First-principles data

Compound; Symmetry; Case; Method; Remark; Result
zinc-blende SiC; -; -; r2SCAN+D3(BJ); doubtful: it includes the strain energy of another functional's geometry; relative energy E_rel (reference: P63mc structure) 1.29 meV atom⁻¹
monoclinic Hg2CdTe3; C2, No. 5; ε_biax = -1.2% in the (001) plane; HSE06@PBE; -; computed smallest valence-to-conduction band gap at the same k-point 1.236 eV
In6Ga2Se5S3; Pm; -; PBE+D3(BJ); -; "d_min(In–first shell) 2.518 angstrom; maximum first-shell In–neighbour separation r_max 2.778 angstrom"
γ-Si3N4; -; ε_biax = +1.5% in the (001) plane; MACE-MPA-0 (machine-learned potential); -; "strain energy Es 7.621 meV atom⁻¹; average in-plane stress (σxx + σyy)/2 (tensile > 0) 9.355 GPa"
trigonal Zn8S7Se; P3m1, No. 156; under 15 GPa; MACE-MPA-0 (machine-learned potential); -; volume 17.8 A^3/atom
ScAgO2; R3m; -; GGA-PBE; -; volume 13.5 A^3/atom
monoclinic H4MgO2Cl2; C2/m, No. 12; -; HSE03; -; computed band gap 6.70 eV
Hf7V; P-6m2; -; GGA-PBE; doubtful; heat of formation 0.11 eV/atom
ScInAl2O6; P-3m1; at 6 GPa; GGA-PBEsol; -; volumetric change -2.765 %
trigonal SrGaGeH; P3m1, No. 156; -; HSE06 hybrid DFT; -; computed band gap 0.99 eV
hexagonal InGa2N3; P63mc, No. 186; -; PET-OMat-S (machine-learned potential); -; volume 13.2 A^3/atom
tetragonal ThTc2Si2; I4/mmm, No. 139; ε_biax = +0.8% in the (001) plane; r2SCAN+SOC; -; "DOS near EF (about ±0.2 eV) 0.790 states/eV per atom; average in-plane stress (σxx + σyy)/2 (tensile > 0) 1.199 GPa"